Computed values

We ran WC on La3YO in Pm-3m (on the lattice of La3InO) (remark: doubtful) and found that its density of states within about 0.2 eV of the Fermi energy is 0.820 states/eV per atom.
We ran SOGGA on Nb1 Sn1 Ta1 in I4mm, No. 107 and found that its density of states within about 0.2 eV of the Fermi energy is 0.480 states/eV per atom and its average vF is 4.658 10⁵ m/s.
We ran rVV10 on WOBr2I2 in C2/m and found that its density of states within about 0.2 eV of the Fermi energy is 0.140 states/eV per atom, its GH is 17.60 GPa, its Young's modulus E in the Hill approximation is 44.50 GPa and its Poisson's ratio νH in the Hill approximation is 0.264.
When Sr2CuIrIn4 in Amm2 is calculated with LDA, the density of states within about 0.2 eV of the Fermi energy is 0.493 states/eV per atom.